{"formula": "TiPTe", "sg": "Immm", "case": "constrained to the TiPSe lattice", "xc": "r²SCAN", "density of states within about 0.2 eV of the Fermi level [states/eV per atom]": 0.101}
{"formula": "PdSrBr6", "sg": "R-3m", "xc": "mBEEF", "volume [Å³ per atom]": 36.0}
{"formula": "Ag2GeO3", "sg": "Cc", "xc": "GGA-PBEsol", "lowest optical phonon at the zone centre (negative if imaginary) [cm⁻¹]": 26.70}
{"formula": "Zn2Y3Sr", "sg": "P4/mmm", "xc": "PET-OMAD-S (machine-learned potential)", "formation energy [eV per atom]": -0.17}